Q: What does r2SCAN meta-GGA give for ordered LaRuGe0.5Si0.5 in P4mm (under an applied pressure of 4 GPa)?
A: The lowest optical phonon at the zone centre (negative if imaginary) is 100.1 cm⁻¹.

Task: estimate the MACE-MPA-0 (machine-learned potential) result for HfCo2Ga in Fm-3m (-1% uniaxial strain along [111]).
Answer: lowest optical phonon at the zone centre (negative if imaginary) 184.9 cm⁻¹